Relaxed structures from a DFT study of interstitial O near the interface of amorphous ZrO2 on amorphous SiO2

They can include metastable forms and reference structures, such as a clean host or a free molecule. Learned potentials proposed many of the starting structures, and made any amorphous part.

A periodic cell (O151Si35Zr40, charge +2), relaxed in r2SCAN:
226
Lattice="11 0 0 0 11 0 0 0 24.5741" pbc="T T T"
O 5.188 10.257 0.011
O 6.942 3.691 0.109
Zr 7.977 7.381 0.089
Si 7.916 2.377 0.193
Zr 3.214 10.78 0.25
O 0.656 8.694 0.515
O 1.144 3.289 0.635
Zr 4.265 7.584 0.947
O 6.978 1.255 0.966
O 9.239 2.813 1.075
Zr 10.511 4.662 1.141
O 1.543 0.277 1.338
O 6.178 8.02 1.291
Zr 10.718 10.347 1.324
O 8.661 5.823 1.426
O 8.958 8.716 1.45
Zr 7.194 10.093 1.525
O 3.91 0.877 1.926
O 3.284 9.222 2
O 8.983 0.148 2.079
Zr 2.173 2.127 2.14
O 0.545 5.904 2.395
O 4.065 3.352 2.584
O 3.37 6.672 2.567
Zr 5.61 1.97 2.755
O 0.176 1.587 3.003
O 7.332 3.017 3.017
O 0.172 9.148 3.021
O 5.8 10.83 3.012
Zr 9.22 1.93 3.148
Zr 7.79 5.018 3.121
O 9.742 4.151 3.24
Zr 1.648 7.722 3.312
O 7.503 9.179 3.396
Zr 9.3 8.312 3.493
Zr 3.709 10.452 3.562
O 1.571 3.542 3.704
O 5.883 5.473 3.659
Zr 3.903 5.048 3.767
O 2.538 1.017 4.022
Zr 0.278 5.068 4.348
O 8.304 6.633 4.287
O 8.184 0.652 4.498
O 10.929 7.2 4.546
O 2.719 8.784 4.628
O 5.353 1.742 4.738
O 2.137 5.946 4.787
Zr 6.708 10.146 4.976
Zr 1.093 1.961 5.069
O 9.983 2.417 5.276
O 4.701 10.188 5.299
O 0.226 0.147 5.545
O 3.744 3.846 5.457
O 7.529 4.402 5.488
O 9.214 9.091 5.464
O 6.22 8.191 5.574
O 4.498 6.278 5.676
Zr 6.592 6.222 5.788
O 10.15 5.326 6.037
Zr 9.221 0.418 6.209
Zr 4.216 8.37 6.241
O 1.176 3.77 6.318
Zr 9.946 7.396 6.388
Zr 4.451 2.191 6.463
Zr 8.981 3.703 6.607
O 2.315 1.437 6.789
Zr 2.87 5.26 6.768
O 7.399 10.668 6.878
O 8.149 6.759 7.134
Zr 1.149 10.379 7.14
O 0.491 8.381 7.253
O 8.45 1.898 7.362
O 2.877 9.497 7.414
O 0.433 3.357 7.527
O 4.91 0.557 7.64
O 5.928 2.889 7.724
O 3.407 6.996 7.748
O 1.193 5.828 7.897
O 5.178 8.881 7.991
O 10.235 10.728 7.977
O 3.414 3.743 8.086
O 5.958 5.8 8.172
Zr 6.809 0.996 8.428
O 9.078 4.328 8.558
Zr 1.74 7.688 8.824
Zr 1.961 2.18 8.861
O 1.731 0.118 8.964
Zr 7.893 6.102 9.104
Zr 3.939 10.452 9.095
Zr 0.001 4.878 9.262
O 9.927 6.678 9.296
Zr 5.198 4.025 9.402
Zr 5.033 7.496 9.395
O 3.663 1.58 9.674
O 7.078 7.748 9.825
O 3.276 8.585 9.835
O 6.112 10.55 9.774
O 8.554 1.108 9.885
O 0.522 9.058 9.931
Zr 10.433 10.908 9.925
O 0.231 1.812 9.972
O 4.04 5.841 10.105
O 6.134 2.278 10.259
O 7.011 4.653 10.27
O 1.563 3.847 10.385
O 1.2 6.4 10.421
Zr 8.133 2.936 10.751
O 9.23 9.436 10.893
O 9.946 3.972 11.011
Zr 10.476 7.702 11.076
Zr 7.19 9.478 11.134
O 4.119 3.736 11.271
O 5.234 8.426 11.381
O 3.921 10.691 11.417
Zr 2.79 5.289 11.53
Zr 4.393 1.766 11.646
O 8.839 6.7 11.845
Zr 0.364 2.833 11.884
Si 4.239 9.351 12.284
O 10.829 0.901 12.376
O 2.405 1.927 12.427
O 7.362 10.954 12.392
O 8.049 2.466 12.63
O 0.504 7.291 12.707
O 2.963 8.646 12.999
O 7.255 8.239 13.112
O 5.599 1.719 13.179
O 3.449 5.987 13.25
Si 7.155 1.268 13.3
Si 8.336 7.012 13.338
O 0.869 4.164 13.38
O 5.192 9.764 13.563
O 0.191 1.528 13.674
Si 1.894 1.312 13.841
O 2.108 10.773 13.996
O 7.661 5.795 14.15
Si 0.086 7.397 14.259
O 9.49 7.691 14.26
Si 6.169 8.697 14.289
Si 2.337 9.239 14.389
Si 4.319 6.092 14.608
O 5.384 7.331 14.596
O 9.545 4.138 14.673
O 7.576 0.955 14.819
Si 0.137 4.494 14.816
O 5.002 4.63 14.77
O 0.938 8.618 14.864
O 2.538 2.125 15.04
O 0.39 6.064 15.093
Si 8.246 4.841 15.344
O 7.057 9.402 15.435
O 3.349 9.15 15.634
O 7.119 3.817 15.915
O 3.511 6.334 16.006
Si 7.692 10.829 15.959
Si 5.502 3.854 16.109
O 4.851 2.37 16.248
O 0.572 3.732 16.163
Si 3.323 1.903 16.465
O 9.227 10.787 16.482
O 8.739 5.769 16.577
O 3.123 0.383 16.909
O 0.321 1.269 17.112
Si 3.372 9.817 17.108
O 6.836 0.23 17.264
Si 0.891 2.778 17.423
O 4.935 4.66 17.412
Si 4.233 6.133 17.456
O 2.505 2.773 17.553
Si 10.004 0.518 17.709
O 5.484 7.13 17.7
O 4.809 9.674 17.756
O 2.373 9.037 18.105
Si 8.886 5.723 18.184
Si 6.152 10.269 18.353
O 9.149 1.669 18.491
O 3.154 6.495 18.607
O 8.803 4.207 18.699
O 10.227 6.487 18.654
O 7.032 8.962 18.742
O 0.228 3.251 18.823
O 7.694 6.451 18.93
Si 6.473 7.451 18.939
O 10.33 10.428 18.856
Si 2.573 7.889 19.243
Si 9.68 2.999 19.264
O 5.88 0.13 19.68
O 1.167 7.609 19.913
Si 10.641 7.178 20.053
O 5.796 7.191 20.384
O 3.542 8.431 20.445
Si 9.796 10.113 20.355
O 9.801 8.504 20.486
O 8.313 10.675 20.673
Si 6.903 0.434 20.879
O 9.53 2.888 20.884
O 7.09 2.025 20.982
O 10.47 6.104 21.272
Si 4.588 7.595 21.363
O 10.792 10.871 21.402
Si 8.209 2.828 21.821
O 3.802 6.307 21.957
O 7.645 4.293 22.205
O 6.191 10.947 22.245
O 5.258 8.488 22.569
Si 0.321 0.346 22.839
O 0.889 1.883 22.848
Si 10.632 6.568 22.814
O 0.984 7.52 22.784
O 5.069 4.23 22.926
O 2.47 4.128 23.017
Si 3.75 5.157 23.109
O 8.42 2.045 23.249
O 1.622 10.3 23.178
O 9.369 7.423 23.307
Si 6.022 9.737 23.264
Si 6.567 4.617 23.378
Si 1.502 8.687 23.737
Si 1.872 2.817 23.759
O 6.669 6.153 23.806
O 10.757 5.354 23.899
O 7.421 9.363 24.008
O 10.326 0.064 24.058
O 3.081 8.645 24.121
O 3.01 1.815 24.354
O 3.801 5.92 24.535

A periodic cell (O151Si35Zr40, charge -1, net moment 1 μB), relaxed in r2SCAN:
226
Lattice="11 0 0 0 11 0 0 0 24.5741" pbc="T T T"
O 6.965 3.612 0.066
Zr 8.009 7.313 0.136
Si 7.951 2.309 0.161
Zr 3.23 10.7 0.251
O 0.664 8.624 0.484
O 1.131 3.238 0.569
O 7.002 1.191 0.914
Zr 4.297 7.537 0.903
O 9.264 2.738 1.037
Zr 10.485 4.621 1.153
O 1.521 0.208 1.272
O 6.213 7.996 1.254
Zr 10.714 10.259 1.314
O 8.636 5.726 1.388
O 8.987 8.651 1.471
Zr 7.244 10.039 1.541
O 3.937 0.794 1.872
O 3.37 9.216 1.945
O 9.006 0.108 2.067
Zr 2.186 2.065 2.07
O 0.495 5.923 2.342
O 4.049 3.245 2.394
O 3.333 6.655 2.44
Zr 5.638 1.931 2.671
O 0.199 1.566 2.984
O 7.367 2.938 3.029
O 0.208 9.109 3.011
O 5.856 10.799 2.988
Zr 9.239 1.893 3.175
O 9.76 4.1 3.201
Zr 7.715 5.011 3.172
O 5.766 5.339 3.226
Zr 1.684 7.682 3.303
O 7.54 9.141 3.406
O 1.647 3.567 3.491
Zr 3.84 4.932 3.558
Zr 9.349 8.29 3.619
Zr 3.769 10.433 3.569
O 2.552 0.98 3.947
O 8.316 6.618 4.211
Zr 0.277 5.056 4.316
O 8.273 0.588 4.528
O 5.304 1.703 4.629
O 2.194 5.979 4.622
O 0 7.182 4.627
O 2.819 8.753 4.559
Zr 1.097 1.991 4.993
Zr 6.781 10.096 5.002
O 10.002 2.389 5.268
O 3.822 3.889 5.302
O 4.758 10.161 5.327
O 7.41 4.497 5.453
O 9.268 9.058 5.519
O 0.32 0.148 5.572
O 6.266 8.162 5.612
O 4.538 6.297 5.737
O 1.252 3.897 5.892
O 10.04 5.253 5.906
Zr 6.641 6.264 6.157
Zr 9.326 0.347 6.271
Zr 4.241 8.327 6.26
Zr 4.43 2.224 6.364
Zr 8.899 3.704 6.563
Zr 2.809 5.26 6.625
Zr 10.112 7.295 6.558
O 2.359 1.532 6.659
O 7.458 10.608 6.876
O 8.448 1.882 7.292
O 8.228 6.885 7.271
O 0.374 8.667 7.325
Zr 1.297 10.627 7.253
O 2.815 9.339 7.412
O 5.957 2.924 7.544
O 0.924 6.095 7.538
O 4.833 0.642 7.695
O 0.526 3.338 7.931
O 3.477 3.785 7.886
O 3.359 6.818 7.861
O 5.145 8.699 8.048
O 10.489 0.081 8.084
O 6.038 5.764 8.203
Zr 6.813 1.037 8.343
O 9.056 4.49 8.38
Zr 1.672 7.777 8.679
O 2.37 0.327 8.894
Zr 2.129 2.372 8.922
Zr 4.119 10.271 9.102
Zr 0.024 4.862 9.2
Zr 5.306 3.907 9.323
O 9.945 6.792 9.281
Zr 7.952 6.096 9.36
Zr 4.859 7.266 9.557
O 6.16 10.488 9.63
O 8.469 0.896 9.69
O 6.883 7.679 9.94
O 3.217 8.491 9.852
O 6.335 2.235 10.02
O 3.847 2.465 10.05
O 0.515 9.165 10.032
Zr 10.24 0.04 10.157
O 0.695 1.516 10.175
O 1.213 6.421 10.198
O 7.081 4.54 10.306
O 4.146 5.513 10.333
O 1.505 3.903 10.391
O 9.905 3.879 10.788
Zr 8.179 2.663 10.897
Zr 10.56 7.718 11.036
O 9.153 9.349 10.964
Zr 7.121 9.496 11.061
O 4.019 10.843 11.344
O 5.095 8.516 11.436
O 8.765 6.559 11.569
O 9.79 1.363 11.766
Zr 0.283 2.697 11.823
Zr 2.471 5.386 11.861
Zr 3.909 1.946 12.039
O 7.167 0.056 12.298
Si 4.2 9.554 12.328
O 3.494 3.81 12.392
O 0.843 6.967 12.524
O 2.001 1.463 12.637
O 7.528 2.646 12.725
O 7.277 8.2 13.006
O 2.764 9.24 13.027
O 0.877 4.308 13.081
Si 8.38 6.971 13.078
Si 6.873 1.284 13.317
O 5.284 1.575 13.378
O 3.399 6.402 13.367
O 9.737 7.688 13.643
O 5.205 9.74 13.634
Si 0.238 7.099 14.03
O 0.192 2.307 14.149
O 7.809 5.86 14.08
Si 1.468 1.328 14.185
Si 6.266 8.688 14.243
O 1.114 10.779 14.431
Si 2.025 9.438 14.461
Si 0.097 4.099 14.618
O 9.446 3.957 14.656
Si 4.305 6.264 14.671
O 5.521 7.36 14.725
O 7.494 0.952 14.775
O 4.886 4.749 14.804
O 1.023 8.248 14.823
O 0.179 5.78 14.887
O 2.679 1.795 15.135
Si 8.286 4.863 15.286
O 7.253 9.377 15.328
O 3.118 9.541 15.635
O 7.069 3.964 15.885
Si 7.788 10.831 15.872
Si 5.465 3.949 16.09
O 3.543 6.533 16.098
O 0.602 3.773 16.165
O 4.913 2.435 16.272
O 9.344 10.873 16.349
O 8.788 5.8 16.525
Si 3.42 1.905 16.574
O 0.443 1.283 17.128
O 6.994 0.147 17.242
Si 3.434 9.914 17.163
O 3.344 0.503 17.349
Si 0.951 2.833 17.406
O 4.885 4.689 17.428
O 2.563 2.883 17.537
Si 4.239 6.174 17.518
O 4.959 9.578 17.492
Si 10.084 0.541 17.632
O 5.528 7.09 17.817
Si 8.971 5.728 18.123
O 2.519 9.074 18.191
Si 6.214 10.195 18.263
O 9.212 1.681 18.408
O 8.87 4.207 18.623
O 10.319 6.479 18.613
O 3.165 6.492 18.686
O 0.28 3.253 18.829
O 7.07 8.919 18.777
O 10.352 10.419 18.771
O 7.803 6.441 18.936
Si 6.554 7.401 19.008
Si 9.72 2.995 19.217
Si 2.632 7.903 19.309
O 5.871 0.078 19.569
O 1.194 7.675 19.935
Si 10.677 7.178 20.029
Si 9.815 10.105 20.273
O 9.797 8.496 20.404
O 5.899 7.131 20.459
O 3.633 8.397 20.503
O 8.332 10.682 20.553
Si 6.891 0.368 20.788
O 9.501 2.846 20.823
O 7.057 1.959 20.949
O 10.474 6.1 21.233
O 10.796 10.838 21.344
Si 4.657 7.515 21.411
Si 8.19 2.764 21.779
O 3.832 6.219 21.92
O 6.209 10.792 22.127
O 7.635 4.231 22.159
O 5.306 8.372 22.641
Si 0.322 0.27 22.808
O 0.892 1.808 22.799
Si 10.613 6.518 22.804
O 0.983 7.449 22.763
O 5.09 4.159 22.905
O 2.486 4.048 22.962
Si 3.763 5.075 23.087
O 1.618 10.217 23.117
O 8.429 1.981 23.197
O 9.356 7.39 23.28
Si 6.074 9.671 23.256
Si 6.586 4.562 23.365
Si 1.865 2.748 23.724
Si 1.506 8.621 23.711
O 6.695 6.094 23.788
O 10.723 5.291 23.86
O 7.471 9.333 23.999
O 10.323 10.972 24.014
O 3.086 8.575 24.084
O 3.003 1.749 24.317
O 3.813 5.855 24.493
O 5.204 10.241 24.509

A periodic cell (O151Si35Zr40, charge -1, net moment 1 μB), relaxed in r2SCAN:
226
Lattice="11 0 0 0 11 0 0 0 24.5741" pbc="T T T"
O 7 3.648 0.073
Zr 8.044 7.33 0.129
Si 7.968 2.336 0.189
Zr 3.296 10.782 0.23
O 1.198 3.26 0.53
O 0.731 8.737 0.542
Zr 4.318 7.593 0.88
O 7.028 1.224 0.955
O 9.287 2.764 1.061
Zr 10.58 4.618 1.167
O 6.239 7.987 1.229
O 1.615 0.306 1.26
O 8.683 5.773 1.435
O 9.004 8.687 1.444
Zr 10.793 10.418 1.375
Zr 7.24 10.065 1.526
O 3.998 0.882 1.87
O 3.393 9.265 1.927
O 9.004 0.109 2.09
Zr 2.256 2.156 2.079
O 0.559 5.954 2.301
O 4.163 3.36 2.519
O 3.437 6.689 2.459
Zr 5.66 1.957 2.787
O 0.17 1.511 2.935
O 7.377 3.014 3.026
O 0.216 9.184 3.014
O 5.847 10.803 3.014
Zr 9.226 1.902 3.177
O 9.801 4.124 3.231
Zr 7.857 5.029 3.212
Zr 1.677 7.703 3.236
O 1.577 3.574 3.372
O 7.5 9.103 3.363
Zr 9.35 8.335 3.5
Zr 3.757 10.463 3.558
Zr 3.949 5.065 3.707
O 5.936 5.462 3.685
O 2.569 1.043 3.944
Zr 0.325 5.086 4.349
O 8.421 6.644 4.29
O 8.177 0.605 4.485
O 10.979 7.231 4.536
O 2.785 8.777 4.521
O 2.179 6.028 4.598
O 5.317 1.72 4.734
Zr 1.097 2.047 4.979
Zr 6.749 10.048 4.991
O 9.965 2.355 5.256
O 4.738 10.144 5.298
O 3.783 3.843 5.352
O 9.172 9.128 5.442
O 0.253 0.172 5.53
O 7.612 4.411 5.548
O 4.43 6.254 5.63
O 6.206 8.11 5.586
O 1.196 3.919 5.807
Zr 6.527 6.14 5.918
O 10.118 5.354 6.023
Zr 9.239 0.408 6.213
Zr 4.176 8.305 6.217
Zr 9.909 7.375 6.374
Zr 4.37 2.207 6.454
Zr 2.71 5.19 6.645
O 2.279 1.526 6.686
Zr 9.097 3.678 6.686
O 7.381 10.632 6.894
O 8.117 6.825 7.146
Zr 1.153 10.47 7.162
O 8.336 1.899 7.271
O 0.362 8.463 7.252
O 2.786 9.381 7.335
O 4.804 0.551 7.651
O 3.297 6.912 7.7
O 5.811 2.855 7.789
O 1.057 5.825 7.823
O 3.314 3.738 7.957
O 5.907 5.859 8.016
O 5.085 8.788 8.018
O 10.312 10.931 8.001
O 0.171 3.192 8.097
Zr 6.749 0.992 8.386
O 8.863 4.314 8.61
Zr 1.619 7.652 8.723
O 2.07 0.203 8.848
Zr 1.866 2.249 8.838
Zr 3.956 10.328 9.05
Zr 7.77 6.084 9.071
Zr 10.926 4.782 9.293
O 9.806 6.653 9.29
Zr 4.838 7.325 9.412
Zr 4.925 3.832 9.516
O 6.102 10.49 9.707
O 8.439 1.156 9.794
O 3.667 2.038 9.802
O 3.153 8.5 9.791
O 6.859 7.625 9.929
O 0.392 9.104 9.906
O 3.899 5.661 10.104
Zr 10.138 10.866 10.051
O 0.454 1.458 10.239
O 6.79 4.635 10.223
O 6.041 2.224 10.382
O 1.487 3.785 10.425
O 1.12 6.388 10.374
Zr 7.989 2.987 10.693
O 9.012 9.283 10.831
O 9.901 3.812 10.987
Zr 10.433 7.662 11.016
Zr 7.002 9.394 11.128
O 5.024 8.388 11.433
O 3.94 10.73 11.351
O 3.971 3.803 11.69
Zr 2.56 5.259 11.733
Zr 4.207 1.812 11.812
Zr 0.294 2.681 11.908
O 8.849 6.6 11.863
O 10.469 0.72 11.979
Si 4.133 9.43 12.318
O 7.332 10.914 12.351
O 2.264 1.699 12.621
O 7.954 2.476 12.578
O 0.532 7.324 12.653
O 1.042 4.348 13.054
O 7.232 8.168 13.109
O 2.752 9.057 13.068
Si 7.118 1.244 13.234
O 5.547 1.642 13.239
O 3.402 6.176 13.331
Si 8.35 6.964 13.335
O 5.182 9.744 13.56
Si 1.661 1.418 14.118
O 0.325 2.352 14.107
O 7.665 5.776 14.185
Si 0.123 7.234 14.21
O 9.527 7.61 14.245
Si 6.191 8.706 14.283
O 1.3 10.871 14.326
Si 2.04 9.445 14.482
O 9.561 4.054 14.556
Si 0.22 4.187 14.613
O 7.644 0.969 14.746
Si 4.292 6.173 14.666
O 5.393 7.387 14.722
O 4.966 4.693 14.833
O 0.392 5.827 14.895
O 0.955 8.383 14.98
O 2.77 1.892 15.171
Si 8.339 4.796 15.301
O 7.144 9.434 15.373
O 3.171 9.551 15.628
O 7.16 3.849 15.919
Si 7.801 10.856 15.881
Si 5.553 3.913 16.136
O 3.512 6.412 16.089
O 0.634 3.779 16.164
O 4.964 2.42 16.38
O 9.347 10.833 16.401
O 8.904 5.673 16.549
Si 3.448 1.93 16.637
O 0.444 1.3 17.139
O 6.995 0.244 17.228
Si 3.44 9.931 17.162
O 3.286 0.513 17.371
Si 0.961 2.846 17.416
O 5.004 4.717 17.453
Si 4.254 6.158 17.511
O 4.973 9.66 17.495
O 2.573 2.909 17.585
Si 10.096 0.545 17.657
O 5.479 7.172 17.784
Si 8.989 5.702 18.152
O 2.542 9.044 18.163
Si 6.238 10.267 18.245
O 9.221 1.692 18.425
O 3.18 6.464 18.686
O 10.323 6.464 18.66
O 7.101 8.973 18.707
O 0.272 3.284 18.824
O 8.841 4.222 18.757
O 7.777 6.481 18.817
O 10.385 10.443 18.811
Si 6.556 7.465 18.938
Si 9.731 2.994 19.255
Si 2.659 7.889 19.295
O 5.9 0.112 19.577
O 1.225 7.676 19.938
Si 10.709 7.182 20.055
Si 9.834 10.112 20.303
O 5.951 7.205 20.416
O 9.829 8.501 20.426
O 3.662 8.412 20.474
O 8.341 10.669 20.575
Si 6.914 0.384 20.802
O 9.556 2.807 20.863
O 7.098 1.972 20.963
O 10.536 6.116 21.274
Si 4.704 7.549 21.377
O 10.794 10.853 21.384
Si 8.233 2.762 21.805
O 3.898 6.24 21.878
O 6.213 10.825 22.14
O 7.686 4.237 22.162
O 5.336 8.396 22.625
Si 0.35 0.322 22.823
O 0.935 1.853 22.771
Si 10.663 6.554 22.837
O 1.017 7.502 22.821
O 2.527 4.097 22.927
O 5.131 4.187 22.903
Si 3.81 5.117 23.061
O 1.646 10.278 23.125
O 8.444 1.986 23.229
O 9.399 7.423 23.289
Si 6.108 9.685 23.252
Si 6.63 4.58 23.358
Si 1.929 2.783 23.68
Si 1.536 8.697 23.745
O 6.749 6.114 23.765
O 10.763 5.326 23.893
O 7.508 9.346 23.985
O 10.376 0.06 24.058
O 3.127 8.651 24.068
O 3.092 1.792 24.236
O 3.841 5.915 24.458
O 5.267 10.243 24.539

A periodic cell (O151Si35Zr40, charge +1, net moment 1 μB), relaxed in r2SCAN:
226
Lattice="11 0 0 0 11 0 0 0 24.5741" pbc="T T T"
O 6.995 3.708 0.09
Zr 8.024 7.376 0.088
Si 7.968 2.397 0.189
Zr 3.255 10.788 0.218
O 0.725 8.706 0.487
O 1.183 3.288 0.552
O 7.014 1.277 0.944
Zr 4.313 7.609 0.888
O 9.287 2.827 1.068
Zr 10.604 4.673 1.153
O 6.23 8.024 1.228
O 1.569 0.301 1.277
Zr 10.758 10.358 1.285
O 9.018 8.743 1.387
O 8.71 5.882 1.479
Zr 7.239 10.101 1.484
O 3.95 0.892 1.875
O 3.33 9.253 1.931
O 9.025 0.166 2.019
Zr 2.221 2.155 2.086
O 0.636 5.933 2.311
O 4.17 3.377 2.505
O 3.448 6.706 2.5
Zr 5.665 1.972 2.698
O 5.814 10.803 2.949
O 0.209 1.58 3.002
O 7.381 3.043 2.999
O 0.198 9.156 2.982
Zr 9.259 1.937 3.13
O 9.813 4.175 3.24
Zr 7.866 5.025 3.17
Zr 1.669 7.698 3.238
O 7.521 9.137 3.316
O 1.64 3.59 3.45
Zr 9.334 8.292 3.418
Zr 3.707 10.476 3.53
Zr 3.947 5.061 3.691
O 5.943 5.49 3.665
O 2.575 1.065 3.979
O 8.19 0.625 4.41
Zr 0.367 5.051 4.381
O 8.332 6.657 4.359
O 10.921 7.158 4.468
O 2.729 8.802 4.562
O 5.41 1.713 4.664
O 2.195 6.025 4.661
Zr 6.689 10.123 4.887
Zr 1.13 2.042 5.035
O 9.986 2.38 5.246
O 9.241 9.119 5.34
O 4.687 10.223 5.273
O 3.869 3.871 5.385
O 7.6 4.41 5.517
O 6.161 8.191 5.513
O 4.484 6.295 5.643
O 0.291 0.197 5.711
Zr 6.547 6.217 5.752
O 1.256 3.903 5.9
Zr 9.214 0.38 6.119
O 10.172 5.34 6.107
Zr 4.148 8.398 6.2
Zr 9.85 7.369 6.301
Zr 4.496 2.182 6.377
Zr 9.04 3.669 6.649
Zr 2.786 5.185 6.65
O 2.426 1.6 6.717
O 7.311 10.678 6.763
O 8.075 6.795 7.144
O 0.533 8.102 7.17
O 8.453 1.836 7.294
Zr 0.926 10.152 7.255
O 2.837 9.725 7.442
O 5.972 2.885 7.65
O 3.243 7.029 7.581
O 4.903 0.582 7.656
O 9.855 10.278 7.835
O 3.458 3.695 8.025
O 5.135 8.799 7.969
O 1.285 5.525 8.103
O 0.096 3.03 8.223
O 5.874 5.767 8.163
Zr 6.806 0.979 8.332
Zr 1.911 2.265 8.595
O 8.854 4.245 8.62
O 0.956 0.428 8.859
Zr 1.696 7.439 8.872
Zr 7.846 6.066 9.071
Zr 4.037 10.375 9.095
Zr 5.174 4.002 9.314
O 9.86 6.532 9.343
Zr 10.892 4.656 9.372
Zr 4.947 7.406 9.375
O 3.386 1.332 9.676
O 0.434 8.898 9.704
O 6.098 10.472 9.736
O 8.507 1.101 9.79
O 3.21 8.522 9.766
Zr 10.124 10.712 9.76
O 6.961 7.646 9.887
O 3.843 5.811 10.012
O 6.037 2.219 10.149
O 6.91 4.653 10.31
O 1.437 3.63 10.556
O 1.129 6.283 10.588
Zr 8.01 2.922 10.702
O 9.079 9.249 10.776
O 9.879 3.751 11.081
Zr 10.458 7.636 11.055
Zr 7.064 9.372 11.146
O 4.087 3.683 11.151
O 10.815 1.043 11.315
O 5.119 8.337 11.409
O 3.887 10.608 11.433
Zr 2.748 5.175 11.546
Zr 4.21 1.706 11.584
O 0.28 10.878 11.734
O 8.912 6.613 11.946
Zr 0.326 2.973 12.276
Si 4.181 9.299 12.338
O 7.405 10.888 12.348
O 2.374 2.02 12.553
O 7.944 2.43 12.588
O 0.417 7.567 12.77
O 5.506 1.591 13.048
O 7.238 8.175 13.107
O 2.901 8.688 13.119
Si 7.071 1.202 13.219
O 3.531 5.932 13.213
Si 8.354 6.994 13.393
O 0.976 4.455 13.453
O 5.21 9.72 13.559
O 0.308 1.827 13.921
Si 1.87 1.452 14.026
O 2.187 10.909 14.137
O 7.677 5.775 14.203
Si 0.035 7.587 14.329
Si 6.184 8.666 14.3
O 9.421 7.738 14.37
Si 2.299 9.36 14.484
Si 4.357 6.048 14.598
O 5.4 7.308 14.625
O 9.669 4.229 14.699
O 7.471 0.944 14.759
O 5.071 4.601 14.81
Si 0.234 4.687 14.923
O 0.857 8.821 14.954
O 2.715 2.239 15.135
O 0.416 6.264 15.171
Si 8.316 4.848 15.378
O 7.088 9.394 15.421
O 3.321 9.174 15.715
Si 7.687 10.853 15.914
O 7.21 3.812 15.962
O 3.541 6.299 15.994
O 0.707 3.92 16.248
Si 5.591 3.867 16.168
O 4.966 2.388 16.398
O 9.235 10.897 16.413
Si 3.419 1.957 16.567
O 8.806 5.779 16.604
O 3.181 0.436 16.998
O 0.347 1.384 17.076
O 6.841 0.239 17.228
Si 3.384 9.863 17.175
O 5.02 4.71 17.445
Si 4.3 6.176 17.437
Si 0.96 2.865 17.452
Si 10.029 0.603 17.647
O 2.566 2.814 17.648
O 5.567 7.167 17.64
O 4.827 9.668 17.802
Si 8.944 5.752 18.208
O 2.375 9.111 18.183
Si 6.182 10.296 18.341
O 9.177 1.732 18.462
O 10.302 6.496 18.648
O 3.238 6.573 18.589
O 7.082 9.004 18.724
O 0.263 3.303 18.846
O 8.828 4.25 18.753
O 10.355 10.487 18.775
O 7.764 6.518 18.931
Si 6.524 7.492 18.904
Si 9.717 3.033 19.277
Si 2.622 7.928 19.271
O 5.925 0.179 19.653
O 1.236 7.574 19.942
Si 10.697 7.192 20.05
O 5.82 7.218 20.33
Si 9.851 10.152 20.284
O 9.87 8.543 20.415
O 3.583 8.47 20.476
O 8.367 10.705 20.619
Si 6.957 0.453 20.853
O 9.582 2.882 20.89
O 7.138 2.042 20.977
O 10.477 6.126 21.264
O 10.852 10.896 21.329
Si 4.641 7.603 21.351
Si 8.258 2.836 21.823
O 3.862 6.299 21.909
O 7.696 4.304 22.188
O 6.245 10.934 22.203
O 5.334 8.471 22.554
Si 0.368 0.345 22.784
O 0.937 1.881 22.779
Si 10.648 6.584 22.811
O 1.013 7.517 22.763
O 5.12 4.23 22.9
O 2.518 4.128 22.952
Si 3.796 5.156 23.071
O 1.662 10.297 23.118
O 8.466 2.052 23.245
Si 6.082 9.737 23.238
O 9.394 7.463 23.276
Si 6.614 4.626 23.36
Si 1.919 2.812 23.693
Si 1.548 8.693 23.698
O 6.716 6.161 23.776
O 10.758 5.373 23.892
O 10.37 0.053 23.996
O 7.48 9.376 23.977
O 3.132 8.653 24.052
O 3.063 1.812 24.276
O 3.835 5.93 24.486
O 5.236 10.265 24.541
